When In substituting for Ir (site 2 of 2) in Ti6Ir7Al16 (Fm-3m) (1 in 7) is calculated with DFT (r2SCAN), the a-axis lattice constant is 12.19 angstrom, the mean dopant–neighbour distance over the 8 closest atoms is 2.763 angstrom and the relative change in volume per atom is 2.650 %.

When CaO (calcium oxide) (P6_3/mmc) is calculated with hybrid DFT (HSE06), the a-axis lattice constant is 3.984 angstrom, the lattice constant c is 4.771 angstrom, the density is 2.840 g cm⁻³, the mean nearest-neighbour (NN) spacing is 2.300 angstrom and the minimum distance between any two atoms is 2.300 angstrom. Experimentally, CaO (lime, cubic, Fm-3m) has a density of 3.32 g/cm³.

We ran r2SCAN+D3(BJ) on 1T-hafnium diselenide and found that its a-axis lattice constant is 3.745 angstrom, its lattice constant c is 6.198 angstrom, its density is 7.422 g cm⁻³, its mean nearest-neighbour (NN) spacing is 2.662 angstrom and its mean interlayer d-spacing is 6.198 angstrom. In experiments on HfSe2 (P-3m1), a = 3.741 Å (CdI2 type) and the density is 7.46 g/cm³.

We ran DFT (r2SCAN) on P2 Rh5 Y2 (P4/mmm) and found that its a-axis lattice constant is 4.076 angstrom and its lattice constant c is 8.683 angstrom.

When Hg2 Se1 Te5 Zn4 (Cm) is calculated with DFT (r2SCAN), the a-axis lattice constant is 14.52 angstrom, the b lattice parameter is 4.378 angstrom and the lattice constant c is 12.43 angstrom.

When a Se_{W} center in orthorhombic tungsten diphosphide (1 in 12) is calculated with DFT (r2SCAN), the a-axis lattice constant is 3.230 angstrom, the b lattice parameter is 11.19 angstrom, the lattice constant c is 5.012 angstrom, the mean dopant–neighbour distance over the 7 closest atoms is 2.638 angstrom and the relative change in volume per atom is 2.088 %.

We ran r2SCAN+rVV10 on Cl8 N1 W2 (P-1) and found that its a-axis lattice constant is 6.228 angstrom, its b lattice parameter is 6.293 angstrom and its lattice constant c is 6.947 angstrom.

When Al5 Ni4 Ru1 (C2/m) is calculated with DFT (r2SCAN), the a-axis lattice constant is 12.33 angstrom, the b lattice parameter is 4.071 angstrom, the lattice constant c is 5.016 angstrom, the density is 6.464 g cm⁻³, the mean nearest-neighbour (NN) spacing is 2.468 angstrom and the lattice angle β of the conventional cell is 106.1 °.

We ran DFT (r2SCAN) on Se substituting for As (site 2 of 2) in Ga5P3As2 (Cm) (1 in 6) and found that its a-axis lattice constant is 13.01 angstrom, its b lattice parameter is 3.924 angstrom, its lattice constant c is 9.592 angstrom, its mean dopant–neighbour distance over the 4 closest atoms is 2.546 angstrom and its relative change in volume per atom is 0.817 %.

We ran hybrid DFT (HSE06) on ordered CdS0.6Se0.4 (C2) and found that its a-axis lattice constant is 13.38 angstrom, its b lattice parameter is 5.989 angstrom and its lattice constant c is 9.463 angstrom.

When Br2 Cs2 I4 Nb1 (I4/mmm) is calculated with DFT (r2SCAN), the a-axis lattice constant is 8.233 angstrom and the lattice constant c is 11.08 angstrom.

We ran DFT-PBEsol on a (110) film of MoP (about 8 Å thick) and found that its a-axis lattice constant is 4.515 angstrom, its b lattice parameter is 11.12 angstrom, its mean nearest-neighbour (NN) spacing is 2.363 angstrom and its z_max − z_min of the atomic positions is 6.838 angstrom.

We ran DFT (r2SCAN) on Ba1 Ga1 O8 P2 (C2/m) and found that its a-axis lattice constant is 8.112 angstrom, its b lattice parameter is 5.169 angstrom and its lattice constant c is 7.780 angstrom.

We ran DFT (r2SCAN) on Al1 F6 Fr2 Tl1 (Fm-3m) and found that its a-axis lattice constant is 9.135 angstrom.

When ordered PtS0.25Se1.75 (P3m1) is calculated with r2SCAN+D3(BJ), the a-axis lattice constant is 3.704 angstrom and the lattice constant c is 20.94 angstrom.

We ran DFT (r2SCAN) on a Sb_{S} center (site 3 of 3) in Ag1 Cs1 S3 Te1 (P2_1/c) (1 in 12) and found that its a-axis lattice constant is 8.094 angstrom, its b lattice parameter is 11.06 angstrom, its lattice constant c is 8.722 angstrom, its mean dopant–neighbour distance over the 3 closest atoms is 2.769 angstrom and its relative change in volume per atom is 3.003 %.

When a Sb_{Ta} center (site 1 of 2) in 4Hb-tantalum disulfide (P6_3/mmc) (1 in 12) is calculated with r2SCAN+D3(BJ), the a-axis lattice constant is 3.392 angstrom, the lattice constant c is 23.53 angstrom, the mean dopant–neighbour distance over the 6 closest atoms is 2.569 angstrom and the relative change in volume per atom is 2.099 %.

We ran DFT (r2SCAN) on Ba3 Ni1 O9 Sb2 (P-3m1) and found that its a-axis lattice constant is 5.758 angstrom and its lattice constant c is 7.089 angstrom.

We ran DFT (r2SCAN) on an Al_{Cd} center (next to 1 S and 3 Te) in ordered Cd0.25Zn0.75S0.75Te0.25 (P3m1) (1 in 6) and found that its a-axis lattice constant is 3.973 angstrom, its lattice constant c is 26.79 angstrom, its mean dopant–neighbour distance over the 4 closest atoms is 2.522 angstrom and its relative change in volume per atom is -0.187 %.

When a Sb_{S} center in Be1 Cd3 S4 (P-43m) (1 in 16) is calculated with DFT (r2SCAN), the a-axis lattice constant is 5.660 angstrom, the mean dopant–nearest-neighbour distance is 2.429 angstrom and the relative change in volume per atom is 2.384 %.

When Al1 Ir1 Th1 (P-62m) is calculated with DFT (r2SCAN), the a-axis lattice constant is 7.181 angstrom, the lattice constant c is 4.161 angstrom, the density is 12.10 g cm⁻³, the mean nearest-neighbour (NN) spacing is 2.806 angstrom and the minimum distance between any two atoms is 2.642 angstrom. Measurements on Al1 Ir1 Th1 (P-62m) find a = 7.176 Å (Fe2P type, along a).

When an ultrathin sheet of I1 La1 Tl1 is calculated with DFT (r2SCAN), the a-axis lattice constant is 4.739 angstrom and the z_max − z_min of the atomic positions is 8.302 angstrom.

When Ag1 La2 P4 Pd3 (P-4m2) is calculated with DFT (r2SCAN), the a-axis lattice constant is 4.366 angstrom and the lattice constant c is 9.692 angstrom.

When a W_{Mo} center (site 1 of 2) in Mo3 Se6 Ta1 Te2 (P-6m2) (1 in 12) is calculated with r2SCAN+D3(BJ), the a-axis lattice constant is 3.358 angstrom and the mean dopant–neighbour distance over the 6 closest atoms is 2.536 angstrom.

When Al1 Co1 Nb1 (Amm2) is calculated with DFT (r2SCAN), the a-axis lattice constant is 7.909 angstrom, the b lattice parameter is 4.996 angstrom and the lattice constant c is 8.423 angstrom.

We ran DFT (r2SCAN) on a N_{O} center (site 8 of 9) in Al2O3 (alumina) (Pm) (1 in 18) and found that its a-axis lattice constant is 7.252 angstrom, its b lattice parameter is 3.057 angstrom, its lattice constant c is 7.616 angstrom, its mean dopant–neighbour distance over the 3 closest atoms is 1.877 angstrom and its relative change in volume per atom is 1.540 %.

We ran DFT (r2SCAN) on an As_{P} center in Cs2 P1 Se5 (P-1) (1 in 4) and found that its a-axis lattice constant is 7.514 angstrom, its b lattice parameter is 7.625 angstrom, its lattice constant c is 10.35 angstrom, its mean dopant–neighbour distance over the 4 closest atoms is 2.338 angstrom and its relative change in volume per atom is 0.514 %.

When In1 N8 Sc4 Y3 (R3m) is calculated with DFT (r2SCAN), the a-axis lattice constant is 3.311 angstrom and the lattice constant c is 64.42 angstrom.

When Rh6 Sc1 Zr1 (P4/mmm) is calculated with DFT (r2SCAN), the a-axis lattice constant is 5.532 angstrom and the lattice constant c is 3.916 angstrom.

We ran DFT (r2SCAN) on Au1 Ga4 La2 Rh3 (P-4m2) and found that its a-axis lattice constant is 4.316 angstrom and its lattice constant c is 10.35 angstrom.

We ran DFT (r2SCAN) on a Cu_{Ga} center (site 3 of 5) in Ba2 Ga7 Sn1 (C222) (1 in 21) and found that its a-axis lattice constant is 6.546 angstrom, its b lattice parameter is 6.538 angstrom, its lattice constant c is 10.85 angstrom, its mean dopant–neighbour distance over the 4 closest atoms is 2.653 angstrom and its relative change in volume per atom is -1.319 %.

When ordered Ta1.75Nb0.25N (P3m1) is calculated with DFT (r2SCAN), the a-axis lattice constant is 3.086 angstrom and the lattice constant c is 19.50 angstrom.